DFT results

| compound | symmetry | case | theory | remark | result |
|---|---|---|---|---|---|
| the reaction CCHCHCC* → CHCHC* + C2* on Al-terminated D023-ZrAl3(110) | - | - | harmonic transition-state theory on r²SCAN+rVV10//rev-vdW-DF2 | the same calculation in rev-vdW-DF2 missed its lab check on barriers | log10 kf(200 °C) in s⁻¹ -4.2; log10 kf(300 °C) in s⁻¹ -1.3; log10 kf(400 °C) in s⁻¹ 0.7; log10(k_rev/s⁻¹) at 300 °C, per site at unit coverages 3.3 |
| amorphous multicomponent oxide with In, Ga and Zn cations in a mole ratio of 1:1:2 | - | O atom (bonded to 2 Ga and 1 Zn; 3.66 Å from the defect) at an O vacancy with one H 3.1 Å away (charge -1; as H on metal; the missing O was bonded to 2 Ga and 1 Zn; the metals nearest to the vacant site are In at 1.8 Å, Zn at 2.1 Å, Ga at 2.7 Å, In at 3.0 Å and Ga at 3.1 Å) | HSE06 on r²SCAN geometries | such values missed their lab check; a learned potential made the glass; it may ionize in a larger cell; metals trap two of the electrons, and in HSE06 such forms are almost never as stable as charge +1 | ¹⁷O NMR quadrupolar coupling parameter C_Q 5.11 MHz |
| cyclo[CCHCHCHCH](ads) → cyclo[CCCHCHCH](ads) + H(ads) over Al-terminated Ni2Al3 (10-11) | - | - | harmonic transition-state theory on rev-vdW-DF2 | this method missed its lab check on barriers; the barrier may be far too high, as the path may not begin at the reactant's lowest pose | log10 kf(200 °C) in s⁻¹ 0.0; log10 kf(300 °C) in s⁻¹ 2.3; log10 kf(400 °C) in s⁻¹ 3.9; log10(k_rev/s⁻¹) at 300 °C, per site at unit coverages -1.8 |
| elementary step SiHCl3* → SiHCl2* + Cl* on the Cl-precovered (7.9 per nm²) Si-terminated TaSi2(10-12) surface | - | 1.53 nm² of surface per periodic cell | harmonic transition-state theory on optB88-vdW//rev-vdW-DF2 | the same calculation in rev-vdW-DF2 missed its lab check on clean surfaces' barriers; the surface itself rearranges; the layer rearranges into a lower form than its reference; the layer has a lower arrangement that the search missed; counts from the reactant's rearranged layer; the top may be too high, as its layer is in a higher form than the reactant's; may include a further rebuilding of the surface; may be too fast, as any rise to the separated fragments isn't counted | log10 kf(200 °C) in s⁻¹ -7.3; log10 kf(300 °C) in s⁻¹ -4.0; log10 kf(400 °C) in s⁻¹ -1.7 |
| formation of NiCl2* and CH3N(CH2)CH2CH2N(CH3)CH3* from Ni(CH3N(CH2)CH2CH2N(CH3)CH3)Cl2* on NiAl(110) terminated by both Al and Ni atoms | - | - | rev-vdW-DF2 | this method puts whole depositions too far uphill | energy of reaction with all species adsorbed separately -0.08 eV |
| amorphous In-Ga-Zn oxide (In:Ga:Zn = 1:3:6) | - | O atom (neighbours Ga at 1.92 Å (which has 4 O), Ga at 2.00 Å (4 O), Zn at 2.06 Å (4 O), Zn at 2.26 Å (4 O); 2.39 Å from the defect) at an O vacancy (charge +2; the missing O was bonded to 1 Ga and 3 Zn; nearest metals Ga at 2.0 Å, Zn at 2.1 Å, Zn at 2.7 Å, Zn at 2.8 Å and Ga at 3.4 Å), 1 eV broadening, energy scale calibrated to ZnO's measured peak | r²SCAN with half a core hole | not checked against measurements; a learned potential made the glass | O K-edge σ_abs at peak 1 of 3 1.50 Mb; cross section at the 2nd of 3 maxima in the O K-edge NEXAFS 0.43 Mb; O K-edge XANES peak cross-section (peak 3 of 3) 0.44 Mb |
| elementary step Ru(C2H5)F4* + H* → RuF4* + C2H6* on Al/Ru-terminated RuAl(110) | - | - | harmonic transition-state theory on RPBE//rev-vdW-DF2 | only an estimate, as no saddle converged | log10(kf/s⁻¹) at 200 °C, per site at unit coverages -6.7; log10(kf/s⁻¹) at 300 °C, per site at unit coverages -3.0; log10(kf/s⁻¹) at 400 °C, per site at unit coverages -0.4; log10(k_rev/s⁻¹) at 300 °C, per site at unit coverages -5.4 |
| InGaZnO4 | P2/m | Sn on Ga's site next to Zn on Ga's site, Ga and Zn ordered in rows, charge +1, spin 1/2, about C1 symmetry, nucleus: In with 6 O at 2.15 to 2.23 Å, 4.64 Å from the atom with the most spin | PBEsol on HSE06 geometries | - | e²Qq/h of ¹¹⁵In 179 MHz; Voronoi spin population of the atom 0.000 electrons |